Computed values

AgAlCu2 (110) surface [P4mm], 8.7 Å thick film | DFT (LDA) (remark: doubtful: it includes the strain energy of another functional's geometry) | surface energy: 1.41 J/m2
K2PbSSe (010) surface [P21/m], 4.3 Å thick film | DFT-PBEsol | surface energy: 0.18 J/m2
Ba4Bi2S [C2/m], (100) surface, 12.3 Å film | r2SCAN+SOC (remark: doubtful: it includes the strain energy of another functional's geometry) | surface energy: 0.55 J/m2
Al2GeMgO6 (100) surface [C2/c], 7.9 Å thick film | MACE-MPA-0 (machine-learned potential) | surface energy: 0.21 J/m2
F6KOs (11-20) surface [R-3], 7.5 Å thick film | DFT-r2SCAN | surface energy: 0.12 J/m2
Ba5Sr2Au2 [P-3m1], (11-20) surface, 8.9 Å film | DFT-r2SCAN | surface energy: 0.41 J/m2
NbCu2Zn3 [P4/mmm], (110) surface, 4.0 Å film | DFT-PBEsol | surface energy: 1.64 J/m2
Ge3LaNi (100) surface [I4mm], 6.6 Å thick film | HISS (remark: doubtful: it includes the strain energy of another functional's geometry) | surface energy: 0.94 J/m2
ordered CuIn0.5Al0.5Te2 (100) surface [I-4], 15.2 Å thick film | r2SCAN+D4 | surface energy: 0.72 J/m2
ordered Mg0.5Zn0.5La (110) surface [Fm-3m], 5.4 Å thick film | DFT-PBEsol | surface energy: 0.89 J/m2
ScSiZr (100) surface [P4/nmm], 8.0 Å thick film | WC (remark: doubtful: it includes the strain energy of another functional's geometry) | surface energy: 1.73 J/m2
AgAuInY (110) surface [F-43m], 9.7 Å thick film | DFT (LDA) (remark: doubtful: it includes the strain energy of another functional's geometry) | surface energy: 1.28 J/m2
Pt2ScZn (100) surface [I-4m2], 7.6 Å thick film | WC (remark: doubtful: it includes the strain energy of another functional's geometry) | surface energy: 1.88 J/m2
MoTa3 (100) surface [Pmma], 11.5 Å thick film | DFT-PBEsol | surface energy: 2.77 J/m2
Ir5Ru4V4 (100) surface [I4/m], 14.5 Å thick film | DFT-HSE06 (remark: doubtful: it includes the strain energy of another functional's geometry) | surface energy: 3.47 J/m2
Cs4HITe (100) surface [I4mm], 5.6 Å thick film | PET-OMat-S (machine-learned potential) | surface energy: 0.09 J/m2
Ge2K2O7Pb2 (10-10) surface [P-3], 15.0 Å thick film | r2SCAN+rVV10 | surface energy: 0.79 J/m2
Ag2Mg6Pt (10-11) surface [P-3m1], 14.7 Å thick film | SevenNet-l3i5 (machine-learned potential) | surface energy: 0.50 J/m2
Mo4TaW3 (010) surface [Immm], 11.2 Å thick film | EAM (force field) | surface energy: 2.33 J/m2
GeO4V (110) surface [I41md], 4.4 Å thick film | LDA+U (remark: doubtful: it includes the strain energy of another functional's geometry) | surface energy: 1.58 J/m2
CsBr3 [Pnma], (001) surface, 14.3 Å film | r2SCAN+SOC (remark: doubtful: it includes the strain energy of another functional's geometry) | surface energy: 0.10 J/m2
La5CS4 [I4/m], (110) surface, 12.9 Å film | DFT-PBEsol | surface energy: 0.85 J/m2
Co5MnTi4 (110) surface [P4/mmm], 8.3 Å thick film | DFT-r2SCAN (remark: doubtful) | surface energy: 2.40 J/m2
In3Al2P3Sb2 [Cm], (010) surface, 4.2 Å film | PET-MAD-S 1.6 (machine-learned potential) | surface energy: 0.51 J/m2